compound, space group, functional, remark, top zone-centre optical mode [cm-1]
Tl₂GeF₆ (thallium hexafluorogermanate), Fm3̄m, GGA-PBEsol, without LO-TO splitting, 571